Calculated properties

HSE06 (on a learned potential's structures, which DFT didn't relax again where its forces were small, with any size correction from that potential's own relaxations, and in HSE06's lattice) gives NaLiS (P4/nmm) (ion: Na, by: vacancy, directions: 1) a Na vacancy migration barrier along the lowest-energy path (HSE06) of 0.29 eV.